## clean amorphous Al2O3, surface Al atom (bonded to 3 O, and to Cl of the adsorbate; 0.2 Å below the adsorbate-free surface's top heavy atom) beside intact adsorbed ZrCl4, surface coverage 0.90 nm⁻²
r2SCAN+rVV10 results
remark: one small patch, and a learned potential made the glass; at best metastable, as a reacted form is lower
shortest bond length Al-O: 1.68 Å
longest bond length Al-O: 1.78 Å
bond length Al-Cl (to the adsorbate): 2.25 Å